First-principles data

formula & space group & functional & result \\
\hline
pyrite-type GeN2 & - & r²SCAN+rVV10 & density 6.57 g/cc; ΔE vs. competing phases 272 meV per atom; cohesion energy 4.46 eV/atom \\
Tl2HgSiSe4 & I-42m & HSE06 & calculated energy band gap 1.43 eV \\
BiTiO3Cl & C2/m & HSE06 & net magnetic moment μ 0.00 Bohr magnetons per atom \\
LaSc3Te6 (lanthanum scandium telluride) & #11 & r²SCAN+rVV10 & incompressibility 54 GPa \\